Calculated properties

Task: estimate the HSE06 ΔSCF on r2SCAN geometries result for a Ga atom (with a share of the trapped electrons; neighbours O at 1.89, 1.89 and 1.93 Å; H at 2.02 Å; nearest metal In at 2.70 Å; 1.59 Å from the defect) at an O vacancy holding one H (charge -1; as H on metal; the missing O was bonded to 1 In and 2 Ga; nearest metals Ga at 1.6 Å, Ga at 2.0 Å, In at 2.2 Å, Ga at 3.3 Å and Ga at 3.3 Å) in amorphous oxide of In and Ga in the atomic ratio 1:5 (remark: not checked against measurements; a learned potential made the glass; metals trap two of the electrons, and in HSE06 such forms are almost never as stable as charge +1; without the cell's charged background, about 0.2 eV higher per unit of positive charge).
Answer: Ga 2p chemical shift in binding energy, referenced to the average of all Ga sites in the defect-free film -0.25 eV

Task: estimate the HSE06-D3//r2SCAN+rVV10 result for Cl2 adsorbed on the clean p(2×2) Si0.5Ge0.5(100) surface with buckled dimers (coverage 0.82 per nm², reacted: split into 2 × Cl (on Si), 1 Cl-Cl bond opened) (remark: the same calculation in r2SCAN+rVV10 missed its lab check; one random arrangement of the alloy).
Answer: reactive adsorption energy E_ads vs. gas-phase adsorbate (more negative = stronger binding) -5.09 eV

Q: What does ωB97M-V/SMD//B3LYP-D4 give for the fourth intermediate in the aqueous cleavage of the Si-Ge bond of SiF3-Ge(GeH3)3 (a cluster model of SiGe) by OH⁻ (3 further explicit waters, etchant at 1 mol/L, associative path; at this point: with the bond broken and a new group on the center)?
A: The intrinsic atomic orbital (IAO) charge on the Si center is 2.01 e and the charge of the departing Ge atom in the intrinsic atomic orbital basis is -0.43 e.

Q: What does HSE06 on r2SCAN geometries give for bromine-doped c-ZnS (F-43m) (Br on 6.25% of S sites, 1.6×10²¹ Br atoms per cm³) (periodic array of neutral dopants, at the undoped r2SCAN lattice, no spin-orbit coupling) (remark: this method missed its lab check; the Fermi level is uncertain; the sampled k-points may miss some valleys)?
A: The E_F − E_V is 4.473 eV and the doping-induced increase in optical bandgap is 1.266 eV.

Q: What does r2SCAN on r2SCAN+rVV10 geometries give for an O atom (bonded to C, and to Hf of the surface) of intact adsorbed HCOOH on fluorinated m-HfO2(001) with 7.6 bridging F/nm² (coverage 0.95 per nm²) (remark: one of several forms of this termination; the surface is metastable, as it has a lower form)?
A: The initial-state Bader charge of O (no core hole) is -1.23 e, the Bader charge on O in the core-hole state, including the charge of the hole is -0.70 e and the number of electrons gained by the adsorbate on core-hole formation from Bader analysis, which overestimates the charge transfer is 0.16.

Task: estimate the LC-ωPBE-D3(BJ)/SMD//B3LYP-D4 result for the breaking of the Si-Ge bond in a cluster model of SiGe, Si(GeH3)(OH)F-GeH3, on reaction with OH⁻ in the aqueous phase (3 further explicit waters, etchant at 1 mol/L, associative path) (remark: this method missed its lab check).
Answer: Gibbs energy ΔG of the post-reactive complex relative to the reactants at infinite separation (25 °C) -113.0 kJ/mol

Task: estimate the PBEsol on rescaled r2SCAN geometries result for a freestanding 0.78-nm-diameter nanowire oriented along the [100] direction of TiSi2 (titanium disilicide) (Cmcm, #63) (12 atoms per repeat, as Ti4Si8, 300 K, current along the wire) (remark: not checked against measurements).
Answer: ballistic Landauer conductance 2.91 G₀, ballistic conductance normalised to cross-sectional area 0.473 ×10¹⁵ S/m², area-normalized ballistic conductance relative to bulk 1.25, σ/σ_bulk in the constant relaxation time approximation with τ = τ_bulk 0.721 and majority-spin fraction of the ballistic conductance 40 %

Task: estimate the LAK on r2SCAN geometries result for an O atom (bonded to 1 Ga and 3 Zn; 3.36 Å from the defect) at interstitial H (charge +1; as a hydroxyl; nearest metals Zn at 2.5 Å, Ga at 2.5 Å, Zn at 2.5 Å, Zn at 2.6 Å and Zn at 2.7 Å) in amorphous oxide of Ga and Zn in the atomic ratio 1:5 (remark: such values missed their lab check; a learned potential made the glass).
Answer: ¹⁷O NMR quadrupolar coupling parameter C_Q 1.26 MHz

Q: What does PW6B95-D3(BJ)//ωB97X-D3(BJ) give for the ligand-exchange pathway from GaF3 + Ga(CH3)3 to Ga(CH3)F2 + Ga(CH3)2F in the gas phase (remark: not checked against measurements)?
A: The reaction enthalpy ΔH_r (298 K) is -76.7 kJ/mol.

Q: What does r2SCAN+rVV10 give for the removal of one surface atom as TaCl5(g) on Cl/Ta(110) with 19.6 Cl atoms nm⁻² adsorbed on the originally clean surface (0.92 nm² cell) (remark: not checked against measurements; a rebuilt layer, which a real surface needn't reach; an upper bound)?
A: The minimum removal energy over the sites sampled, any ligands coming from the surface is -1.42 eV.

Q: What does r2SCAN on r2SCAN+rVV10 geometries give for a surface N atom (bonded to 2 Si, and to W of the adsorbate; 0.3 Å below the adsorbate-free surface's top heavy atom; one of 2 alike) beside the adsorbed product of the step WF5* → WF4* + F* (earlier: WF6 dissociates at its bond to F) on bare (0001)-oriented β-Si3N4 surface (coverage 0.67 per nm²) (remark: the surface is metastable, as it has a lower form; the product may have lower forms; less sure, as electrons probably drifted into a level that the hole pulls down)?
A: The Bader charge on N in the core-hole state, including the charge of the hole is -1.53 e.

Q: What does DFT (r2SCAN) give for cleavage on the (01-12) plane of Sb (R-3m) (A7 structure, cut between atomic planes 2.92 Å apart) (remark: not checked against measurements; may depend on the slab's thickness)?
A: The Griffith work of fracture after relaxation in a 1×1 in-plane cell (both fracture surfaces together) is 0.599 J/m^2.

Q: What does hybrid DFT (HSE06) give for interstitial P in ZrSiO4 (I41/amd) (remark: a lower state may be missing; the host's gap may be too narrow; this method missed its lab check)?
A: The (+3/+1) charge transition level above the VBM is 3.96 eV, the (+3/+1) charge transition level below the CBM is 2.50 eV, the (+1/-1) charge transition level above the VBM is 3.99 eV, the (+1/-1) charge transition level below the CBM is 2.47 eV, the (-1/-3) charge transition level above the VBM is 5.18 eV and the (-1/-3) charge transition level below the CBM is 1.28 eV.

Q: What does LAK on r2SCAN geometries give for a Zn atom (bonded to 4 O; 3.39 Å from the defect) at an O vacancy (charge +2; the missing O was bonded to 1 Ga and 3 Zn; nearest metals Zn at 2.1 Å, Zn at 2.3 Å, Ga at 2.9 Å, Zn at 2.9 Å and Zn at 3.4 Å) in amorphous phase of In-Ga-Zn-O with 1:1:2 cation stoichiometry (remark: such values missed their lab check; a learned potential made the glass)?
A: The electric quadrupole interaction constant C_Q(⁶⁷Zn) is -10.8 MHz.

Q: What does r2SCAN+rVV10 give for the reaction 1/2 S2(g) → S(surface) on initially bare W(110), after adsorbing 14.2 S per nm² (0.85 nm² cell) (remark: this method missed its lab check; a rebuilt layer, which a real surface needn't reach)?
A: The average reaction energy from zero to this coverage is -2.64 eV and the average ΔE of reaction over the coverage range from 10.6 per nm² to the present coverage is -0.54 eV.

Q: What does LAK ΔSCF on r2SCAN geometries give for a Ga atom (with a share of the trapped electrons; neighbours O at 1.88, 1.94 and 2.08 Å; nearest metal Ga at 2.38 Å; 4.11 Å from the defect) at interstitial H (charge -1; as a hydroxyl; nearest metals Ga at 2.4 Å, Ga at 2.5 Å, Ga at 2.9 Å, Ga at 3.0 Å and Ga at 3.2 Å) in amorphous oxide of Ga and Zn in the atomic ratio 5:1 (remark: not checked against measurements; a learned potential made the glass; metals trap two of the electrons; includes a lasting rearrangement of the glass; without the cell's charged background, about 0.2 eV higher per unit of positive charge)?
A: The Ga 2p chemical shift in binding energy, referenced to the average of all Ga sites in the defect-free film is -0.52 eV.

Q: What does HSE06 on r2SCAN geometries give for an In atom (bonded to 5 O at 2.04 to 2.17 Å) in amorphous phase of In-Ga-Zn-O with 3:2:1 cation stoichiometry (defect-free, quenched sample 8) (remark: such values missed their lab check, which had only other elements; a learned potential made the glass)?
A: The ¹¹⁵In quadrupolar coupling constant C_Q is -225 MHz.

Task: estimate the r2SCAN+rVV10 result for the ligand transfer O* + GeF4 → O-GeF3* + F*, which hands F to a top Mg atom (originally bonded to 5 O) on clean MgO(100) (1.41 nm² cell) (remark: the saddle may be that of another motion).
Answer: F-Mg separation at the saddle point (bond formed in the reaction) 1.87 Å, Ge-O separation at the saddle point (bond formed in the reaction) 1.72 Å, germanium-fluorine distance in the transition-state geometry, for the bond that breaks 4.36 Å and lower bound on ν‡, the imaginary frequency at the saddle point 81 cm^-1

Task: estimate the DFT (r2SCAN) result for Ni_Ga at the Ga core of the 90° Shockley partial dislocation in GaAs (gallium arsenide) (F-43m, #216) (Burgers vector 1/6⟨112⟩, line along ⟨110⟩, glide plane (111), core structure: glide set, with the double-period reconstruction, one defect per 16.0 Å of line).
Answer: nearest-neighbour distance of Ni in the bulk, charge state -1 2.35 Å, Löwdin atomic charge on Ni in the bulk (q = -1) 0.81 e and m_Hirshfeld(Ni) in the bulk, q = -1 1.25 μB

Task: estimate the DFT (r2SCAN) result for Cl_O in amorphous Ga-Zn oxide (Ga:Zn = 1:2) (at an O site originally bonded to Ga at 1.85 Å, Zn at 2.01 Å, Zn at 2.01 Å, Zn at 2.10 Å) (remark: a learned potential made the glass; not checked against measurements; one site in one model; one of its charges may have a lower form; may include the glass's own relaxation; the ion has left its site, so it's more like an interstitial near a neutral vacancy; includes a lasting rearrangement of the glass).
Answer: (+1/-1) charge transition level below the CBM -0.33 eV

Task: estimate the r2SCAN+rVV10 result for the reaction O-H* + O-Ti(OEt)3* → (O)2Ti(OEt)2* + EtOH (later ligand exchange; following O-H* + Ti(OEt)4 → O-Ti(OEt)3* + EtOH; the grafted Ti is bonded to one O of the surface) on amorphous SiO2 with 4.1 OH per nm² (1.45 nm² cell) (remark: may be largely strain; one patch of a glass that a learned potential made).
Answer: top of the slab's occupied states referenced to vacuum after the step once any gaseous product has left -7.28 eV, slab LUMO energy relative to vacuum after the reaction step (any gaseous product removed) -2.91 eV and reaction-induced change in the cell's outward surface dipole, with any gaseous byproduct removed, relative to the surface before the step -0.05 e Å

Task: estimate the rev-vdW-DF2 result for CHOH adsorbed on Ir(211) already carrying 9.1 CO adsorbates per square nanometre (1.09 nm² cell).
Answer: shortest interfacial C–Ir bond, adsorbate C to surface Ir 1.93 Å, intramolecular C–H bond length of the adsorbed species 1.10 Å, intramolecular C–O bond length of the adsorbed species 1.30 Å and intramolecular O–H bond length of the adsorbed species 1.01 Å

Q: What does r2SCAN+rVV10 give for wurtzite ZnO with 25% Co on the cation sublattice (stress-free, one quasi-random Zn36Co12O48 cell) (remark: the same calculation in HSE06 missed its lab check; an electronic state is unsure)?
A: The computed band gap (counting any defect levels) is 0.02 eV.

Task: estimate the DD-PBE0 on HSE06 geometries result for the lithium–lithium complex (Li_Zn–Li_Zn) in wurtzite zinc oxide (charge -1, spin 1/2, about C1 symmetry).
Answer: summed spin population Σρ(Li) 0.01 electrons, summed spin population Σρ(O) 0.98 electrons and summed spin population Σρ(Zn) 0.02 electrons

Task: estimate the LDA on r2SCAN+rVV10 geometries result for a shorted capacitor of polar (Pca21) Hf0.5Zr0.5O2 (001) between Mo(110) electrodes (8 cation planes thick, ordered alloy, at +1% biaxial strain, bcc Mo strained to fit the film, abrupt single-domain model, polarization counted from cubic fluorite) (remark: not checked against measurements).
Answer: E_z in the film (+z along the out-of-plane polarization) -1.0 MV/cm

Q: What does PBEsol ΔSCF on r2SCAN+rVV10 geometries give for a surface In atom (bonded to 5 O; 1.5 Å below the adsorbate-free surface's top heavy atom) beside the adsorbed product of the step O-InMe2* + H2O2 → O-InMe(OMe)* + H2O (earlier: InMe3 binds at O-H and loses Me as CH4) on hydroxylated bixbyite In2O3(111), with 3.4 bridging OH per nm² (coverage 0.56 per nm²) (remark: its lab check passed, but had no case like this; the product may have lower forms)?
A: The XPS chemical shift of In 3d5/2 from the substrate component is 0.49 eV.

Task: estimate the DFT (PBEsol) result for monolayer SiGeS2 in the SnS structure, Si and S on top, Ge and S at the bottom (in a form with the polar displacement turned along the zigzag axis, on the polar form's lattice) (remark: not checked against measurements; the gap closes away from the polar form, so it's sensitive to the k-mesh).
Answer: energy relative to the polar phase 629.13 meV per 4-atom cell

Task: estimate the LAK on r2SCAN geometries result for an O atom (bonded to 2 In, 1 Ga and 1 Zn; to 1 In, 1 Ga and 1 Zn without the defect; 3.74 Å from the defect) at interstitial H (charge -1; as a hydroxyl; nearest metals Zn at 2.4 Å, In at 2.5 Å, In at 2.5 Å, Ga at 2.7 Å and Ga at 2.7 Å) in amorphous phase of In-Ga-Zn-O with 2:3:1 cation stoichiometry (remark: such values missed their lab check; a learned potential made the glass; metals trap two of the electrons, and in HSE06 such forms are almost never as stable as charge +1).
Answer: ¹⁷O NMR quadrupolar coupling parameter C_Q -3.97 MHz

Task: estimate the LAK on r2SCAN geometries result for an O atom (bonded to 3 Ga; 3.80 Å from the defect) at interstitial H (charge -1; as a hydroxyl; nearest metals Ga at 2.4 Å, Ga at 2.6 Å, In at 2.7 Å, Ga at 2.9 Å and In at 2.9 Å) in amorphous oxide of In and Ga in the atomic ratio 1:2 (remark: such values missed their lab check; a learned potential made the glass; metals trap two of the electrons, and in HSE06 such forms are almost never as stable as charge +1; includes a lasting rearrangement of the glass).
Answer: ¹⁷O NMR quadrupolar coupling parameter C_Q 4.30 MHz

Task: estimate the r2SCAN+rVV10 result for a surface Ru atom (bonded to H and 12 Ru; 2.1 Å below the adsorbate-free surface's top heavy atom; one of 3 alike) beside intact adsorbed AlH3(NMe3) on (0001) surface of ruthenium with every fcc hollow occupied by one hydrogen atom (coverage 0.99 per nm²).
Answer: d(Ru–H) 1.96 Å, length of the shortest ruthenium–ruthenium bond 2.61 Å and longest Ru–Ru bond length 2.84 Å

Q: What does PBEsol on r2SCAN geometries give for W-site Ge in amorphous Ni55W45 (mean over sites) (remark: not checked against measurements; a learned potential made the glass; only 1 site gave a value)?
A: The E_sub (vs. bulk Ge and bulk W) is -0.28 eV.

Q: What does DFT (r2SCAN) give for rhodium at the calcium position (Rh_Ca) in alpha-calcium fluoride (remark: the spin is unsure)?
A: The number of unpaired electrons (q = -3) is 0.0, the number of unpaired electrons (q = -5) is 0.0, the on-site magnetic moment of Rh in the +2 charge state, integrated over the PAW sphere is 0.78 μB, the on-site magnetic moment of Rh in the 0 charge state, integrated over the PAW sphere is 2.63 μB, the on-site magnetic moment of Rh in the -1 charge state, integrated over the PAW sphere is 1.87 μB and the on-site magnetic moment of Rh in the -2 charge state, integrated over the PAW sphere is 1.10 μB.